## the reaction Ru(C2H5)Cp(CO)2* → Ru(CH3CH)Cp(CO)2* + H* on Ru(0001) precovered with 1.3 (Cp) per nm², 1.59 nm² cell
optB88-vdW//rev-vdW-DF2 results
remark: the same calculation in rev-vdW-DF2 missed its lab check on clean surfaces' barriers
reaction barrier measured from the adsorbed reactant: 0.41 eV
E<sub>a</sub>,app (from the gas-phase reactant): -2.29 eV
change in apparent activation energy relative to the clean surface, both measured from the gas phase: 0.00 eV

## CHCHO(ads) → HCO(ads) + CH(ads) on Mo(321)
optB88-vdW//rev-vdW-DF2 results
remark: the same calculation in rev-vdW-DF2 missed its lab check
reaction barrier measured from the adsorbed reactant: 0.97 eV